Compound, Symmetry, Case, Method, Remark, Result
BiSbTe3, P2/m, "Sn on Te's site, an ordered alloy, on the 2n site with 1 Sb + 2 Bi neighbours at a mean 3.04 Å, with the pure elements as reservoirs", HSE06, an unsure finite-size correction; not checked against measurements, defect formation energy at mid-gap 1.08 eV; favoured charge state with the Fermi energy at the middle of the band gap -2 e; ΔE_f(q = +2) with the Fermi energy at the VBM 0.95 eV; ΔE_f(q = 0) with the Fermi energy at the VBM 1.28 eV; ΔE_f(q = -2) with the Fermi energy at the VBM 1.72 eV
a single Ni adatom on monolayer MoTe2, -, -, r2SCAN+rVV10, "this method missed its lab check on metal adatoms; one such structure, met by chance", E_ads (free-atom reference) after it has entered or rearranged the surface -3.941 eV
clean (10-10) surface of GaN, -, "surface Ga atom (bonded to 3 N, and to N of the adsorbate; level with the adsorbate-free surface's top heavy atom; Ga-N 1.86 to 1.96 Å, Ga-adsorbate N 2.01 Å) beside intact adsorbed Sn(NMe2)4, adsorbed at an areal density of 1.01/nm²", r2SCAN on r2SCAN+rVV10 geometries, -, "ground-state Bader charge of Ga 1.62 e; Q_Bader of Ga (final state, incl. core-hole charge) 1.93 e"
the reaction cyclo[CH(O)CHCHCHCH]* → (Cp)* + O* on Pt(111), -, -, harmonic transition-state theory on rev-vdW-DF2, this method missed its lab check on barriers, "log10 of the forward rate coefficient in s⁻¹ at 200 °C 2.4; log10 of the forward rate coefficient in s⁻¹ at 300 °C 4.3; log10 of the forward rate coefficient in s⁻¹ at 400 °C 5.7; log10 of the reverse rate coefficient in s⁻¹ per surface site at 300 °C, for unit coverages of the reacting species 2.1"